Calculated properties

DFT-PBE predicts that Ti6InAlC2 (P4/mmm) (+6.75% shear strain between [001] and [100]) has a near-Fermi-level density of states (DOS, window half-width ≈ 0.2 eV) of 0.690 states/eV per atom, a strain energy per atom of 17.86 meV/atom and a σ$_{shear}$ of 5.526 GPa.
DFT (LDA) gives L12 LaSn$_3$ (Pm-3m, cubic) (+1.5% strain applied along the [001] axis) (remark: doubtful) a near-Fermi-level density of states (DOS, window half-width ≈ 0.2 eV) of 0.609 states/eV per atom and an average Fermi velocity of 5.969 10⁵ m/s.
DFT-PBE gives Pb$_2$ZrNbO$_6$ (P4/mmm, tetragonal) (+3% axial strain along [110] at fixed cross-section) a near-Fermi-level density of states (DOS, window half-width ≈ 0.2 eV) of 0.337 states/eV per atom.
DFT (r2SCAN) predicts that La2AlAs3 (P-6m2) (at 0.5 GPa) has a near-Fermi-level density of states (DOS, window half-width ≈ 0.2 eV) of 0.374 states/eV per atom.
DFT-PBEsol predicts that ZrCoH$_3$ (Cmcm, orthorhombic) (ISPIN = 1) has a near-Fermi-level density of states (DOS, window half-width ≈ 0.2 eV) of 0.495 states/eV per atom and an energy difference ΔE relative to the calculation started from ferromagnetic (FM) order of 0.76 meV per Co atom.
DFT-PBEsol predicts that CuInB$_2$C$_2$ (P-3m1, trigonal) (P = 3 GPa) has a near-Fermi-level density of states (DOS, window half-width ≈ 0.2 eV) of 0.189 states/eV per atom.
DFT (LDA) predicts that SnZnSSe (P4/mmm, tetragonal) has a near-Fermi-level density of states (DOS, window half-width ≈ 0.2 eV) of 0.232 states/eV per atom and an average Fermi velocity of 8.387 10⁵ m/s.
DFT-PBE predicts that a sheet of Pt$_3$Te$_2$ (biaxially strained in plane by -2%) (remark: doubtful) has a near-Fermi-level density of states (DOS, window half-width ≈ 0.2 eV) of 0.343 states/eV per atom and a strain energy per atom of 13.46 meV/atom.
DFT-PBEsol predicts that Hf$_2$Cr$_3$CN$_4$ (R-3m, rhombohedral) has a near-Fermi-level density of states (DOS, window half-width ≈ 0.2 eV) of 0.529 states/eV per atom, a spin polarization ratio near the Fermi energy of 40.20 % and a maximum spin magnetic moment on a single atom of 2.325 Bohr magnetons.
DFT-PBE gives LaOs$_3$Sn$_2$ (P6/mmm, hexagonal) a near-Fermi-level density of states (DOS, window half-width ≈ 0.2 eV) of 1.176 states/eV per atom.
DFT-PBE predicts that ScCoGa$_5$ (P4/mmm, tetragonal) (constrained to the YCoGa$_5$ lattice) has a near-Fermi-level density of states (DOS, window half-width ≈ 0.2 eV) of 0.337 states/eV per atom.
DFT-PBEsol predicts that Cu$_2$CdSiO$_4$ (P-3m1, trigonal) has a near-Fermi-level density of states (DOS, window half-width ≈ 0.2 eV) of 0.416 states/eV per atom.
DFT-PBEsol gives TiMoN$_2$ (P-6m2, hexagonal) (+2.4% strain applied along the [1-100] axis) a near-Fermi-level density of states (DOS, window half-width ≈ 0.2 eV) of 0.619 states/eV per atom and an average Fermi velocity of 2.678 10⁵ m/s.
DFT-PBE predicts that a sheet of NiSe has a near-Fermi-level density of states (DOS, window half-width ≈ 0.2 eV) of 1.339 states/eV per atom.
AM05 predicts that ordered Ta$_{0.5}$Nb$_{1.5}$CN (C2/m, monoclinic) (+4.5% biaxial strain parallel to (100)) has a near-Fermi-level density of states (DOS, window half-width ≈ 0.2 eV) of 0.393 states/eV per atom, a strain energy per atom of 70.08 meV/atom and an average of the two in-plane principal stresses (tension taken as positive) of 21.92 GPa.
LDA (VWN) predicts that CoMn (R-3m, rhombohedral) (+2.4% shear deformation between [11-20] and [0001]) has a near-Fermi-level density of states (DOS, window half-width ≈ 0.2 eV) of 1.668 states/eV per atom and an average Fermi velocity of 3.222 10⁵ m/s.